compound  symmetry  system  functional  remark  average electron effective mass [mₑ]
ottemannite tin sesquisulfide  -  -  LDA  doubtful  0.51
ordered AlSe0.625S0.375  Pm, #6  +0.8% (001) biaxial strain  PBE+D3(BJ)  -  0.49